Calculated properties

| compound | symmetry | method | mean atoms-in-molecules (AIM) basin volume for Fr [Å3] | mean atoms-in-molecules (AIM) basin volume for P [Å3] |
|---|---|---|---|---|
| FrP | No. 19 | r2SCAN+rVV10 | 42.1 | 30.4 |